DFT results

Crystal, Symmetry, Functional, Result
MgHfIr2, P4/mmm, DFT-r2SCAN, average Bader volume per Mg atom 5.0 Å^3; average Bader volume per Hf atom 11.6 Å^3; average Bader volume per Ir atom 23.9 Å^3
ZrGaSi, "Cmcm, orthorhombic", DFT-r2SCAN, average Bader volume per Zr atom 14.4 Å^3; average Bader volume per Ga atom 18.5 Å^3; average Bader volume per Si atom 19.4 Å^3
Hf2Zr2Pd, "C2/m, monoclinic", DFT-r2SCAN, average Bader volume per Hf atom 20.9 Å^3; average Bader volume per Zr atom 18.9 Å^3; average Bader volume per Pd atom 24.0 Å^3
Ta3CrAl2C, "Fd-3m, cubic", DFT-r2SCAN, average Bader volume per Ta atom 15.7 Å^3; average Bader volume per Cr atom 17.5 Å^3; average Bader volume per Al atom 11.7 Å^3; average Bader volume per C atom 11.6 Å^3
CsAuBr2Cl, "I4/mmm, tetragonal", r2SCAN+rVV10, average Bader volume per Cs atom 39.0 Å^3; average Bader volume per Au atom 20.9 Å^3; average Bader volume per Br atom 34.2 Å^3; average Bader volume per Cl atom 31.1 Å^3
Ba3Zn2In3, "C2/m, monoclinic", DFT-r2SCAN, average Bader volume per Ba atom 31.7 Å^3; average Bader volume per Zn atom 24.2 Å^3; average Bader volume per In atom 41.1 Å^3
LaIn3, "I4/mmm, tetragonal", DFT-r2SCAN, average Bader volume per La atom 24.1 Å^3; average Bader volume per In atom 28.5 Å^3
Sr2MnInTe5, Cmc21, r2SCAN+rVV10, average Bader volume per Sr atom 21.0 Å^3; average Bader volume per Mn atom 14.9 Å^3; average Bader volume per In atom 23.0 Å^3; average Bader volume per Te atom 44.1 Å^3
ZnHPO4·H2O, "P-1, triclinic", r2SCAN+rVV10, average Bader volume per Zn atom 8.9 Å^3; average Bader volume per H atom 1.7 Å^3; average Bader volume per P atom 2.8 Å^3; average Bader volume per O atom 15.2 Å^3
Fr3SbH2, "P-1, triclinic", r2SCAN+rVV10, average Bader volume per Fr atom 47.0 Å^3; average Bader volume per Sb atom 58.2 Å^3; average Bader volume per H atom 16.0 Å^3
C7H7ClN2, "Cc, monoclinic", r2SCAN+rVV10, average Bader volume per C atom 10.3 Å^3; average Bader volume per H atom 4.6 Å^3; average Bader volume per N atom 17.0 Å^3; average Bader volume per Cl atom 32.0 Å^3
LiScW2O8 (lithium scandium tungstate), "C2/c, monoclinic", DFT-r2SCAN, average Bader volume per Li atom 3.3 Å^3; average Bader volume per Sc atom 8.4 Å^3; average Bader volume per W atom 8.9 Å^3; average Bader volume per O atom 13.3 Å^3
ThRhSiH, "P4/nmm, tetragonal", DFT-r2SCAN, average Bader volume per Th atom 21.2 Å^3; average Bader volume per Rh atom 17.9 Å^3; average Bader volume per Si atom 16.5 Å^3; average Bader volume per H atom 7.4 Å^3
alpha-Ce3Al, -, DFT-r2SCAN, average Bader volume per Ce atom 26.4 Å^3; average Bader volume per Al atom 26.6 Å^3
Y2CrMnSi2C, Cm, DFT-r2SCAN, average Bader volume per Y atom 14.9 Å^3; average Bader volume per Cr atom 12.6 Å^3; average Bader volume per Mn atom 13.4 Å^3; average Bader volume per Si atom 22.4 Å^3; average Bader volume per C atom 15.1 Å^3
MgCu6Al2, "C2/c, monoclinic", DFT-r2SCAN, average Bader volume per Mg atom 5.4 Å^3; average Bader volume per Cu atom 15.8 Å^3; average Bader volume per Al atom 7.7 Å^3
Li2CuBr2Cl, "Cmc2_1, orthorhombic", DFT-r2SCAN, average Bader volume per Li atom 3.8 Å^3; average Bader volume per Cu atom 15.8 Å^3; average Bader volume per Br atom 40.8 Å^3; average Bader volume per Cl atom 31.4 Å^3
(NH4)2CdNi(SCN)6, "P2_1/c, monoclinic", r2SCAN+rVV10, average Bader volume per Cd atom 16.8 Å^3; average Bader volume per Ni atom 8.5 Å^3; average Bader volume per C atom 11.0 Å^3; average Bader volume per N atom 18.2 Å^3; average Bader volume per H atom 3.0 Å^3; average Bader volume per S atom 28.4 Å^3
W4BeB3, "Pmm2, orthorhombic", DFT-r2SCAN, average Bader volume per W atom 13.9 Å^3; average Bader volume per Be atom 1.9 Å^3; average Bader volume per B atom 9.0 Å^3
SrRh2Zn, R-3m, DFT-r2SCAN, average Bader volume per Sr atom 21.4 Å^3; average Bader volume per Rh atom 24.6 Å^3; average Bader volume per Zn atom 18.0 Å^3
Ba6MgAu3, "P2_1/m, monoclinic", DFT-r2SCAN, average Bader volume per Ba atom 41.9 Å^3; average Bader volume per Mg atom 54.5 Å^3; average Bader volume per Au atom 46.3 Å^3
Y4AuGaO, Cmcm, DFT-r2SCAN, average Bader volume per Y atom 17.1 Å^3; average Bader volume per Au atom 40.2 Å^3; average Bader volume per Ga atom 37.7 Å^3; average Bader volume per O atom 13.2 Å^3
YPd2Zn10, "Fmmm, orthorhombic", DFT-r2SCAN, average Bader volume per Y atom 16.0 Å^3; average Bader volume per Pd atom 17.9 Å^3; average Bader volume per Zn atom 15.0 Å^3
Ra3CoNb2O9, P-3m1, r2SCAN+U, average Bader volume per Ra atom 23.8 Å^3; average Bader volume per Co atom 9.6 Å^3; average Bader volume per Nb atom 9.1 Å^3; average Bader volume per O atom 12.8 Å^3